First-principles data

C12H16Cl2AuN4O2 [P-1] (+1.6% biaxial strain in the (001) plane) was studied in HSE06+D3(BJ), where its calculated band gap equals 0.00 eV.
Within optPBE-vdW, InAl<sub>4</sub>N<sub>2</sub>P<sub>3</sub> [R3m, #160] (under biaxial strain of +1% in the (0001) plane) is found to have a calculated band gap of 0.00 eV.
Within DFT-HSE06, Ti3Co4Cu [R-3m] is found to have a calculated band gap of 0.00 eV.
WNi<sub>8</sub> [I4/mmm, #139] (+1.2% [100] uniaxial strain) was studied in DFT-HSE06, where its calculated band gap equals 0.00 eV.
Within DFT-PBEsol, Sb<sub>4</sub>As<sub>2</sub>SeS<sub>2</sub> [P-1, #2] (P-1-ordered) is found to have a calculated band gap of 0.00 eV.
MgSnN<sub>2</sub>O<sub>8</sub> [C2/m, #12] was studied in DFT-HSE06, where its calculated band gap equals 4.04 eV.
Within DFT-PBEsol, Ge<sub>6</sub>SSe<sub>4</sub>Te [Cm, #8] (at 4.5 GPa) is found to have a calculated band gap of 0.00 eV.
Within DFT (LDA), Hf8Ru3Au [P4/mmm] is found to have a calculated band gap of 0.00 eV.
Within DFT-r2SCAN, Hg5S4Te [I-4] is found to have a calculated band gap of 0.00 eV.
Within PBEsol+DMFT, Sc5PdGa4 [P4/mmm] is found to have a calculated band gap of 0.00 eV.
Measurements on unstrained GeBi2Te4 (trigonal, R-3m) find a band gap of 0.19 eV. Within DFT-HSE06, GeBi<sub>2</sub>Te<sub>4</sub> [R-3m, #166] (uniaxial ε_[11-20] = -3.6%, ε<sub>⊥</sub> = 0) is found to have a calculated band gap of 0.83 eV.
Within HSEsol, Ca<sub>3</sub>GeO<sub>5</sub> [P-43m, #215] (under biaxial strain of -1% in the (001) plane) is found to have a calculated band gap of 3.94 eV.